Calculated properties

* NaLiMnBr2Cl2 (Pm): LDA (remark: doubtful: it includes the strain energy of another functional's geometry) excess enthalpy over a mechanical mixture of Pmm2 Li2MnBr2Cl2 and Pmm2 Na2MnBr2Cl2 -1.944 meV atom⁻¹